Calculated properties

Compound & Case & Method & Remark & Energy of the heaped or upright form less the flat-lying form [eV] \\
\hline
5-atom W nanocluster on adsorbate-free beta-Mo2N(001) & no chemical reaction with the support & RPBE & the same calculation in r2SCAN+rVV10 missed its lab check; rests on an intact structure that is metastable against reacting with the surface & -0.41 \\
Mo_4 cluster on monolayer MoS2 & no chemical reaction with the support & r2SCAN+rVV10 & this method missed its lab check; rests on an intact structure that is metastable against reacting with the surface; the flat form isn't level & -0.64 \\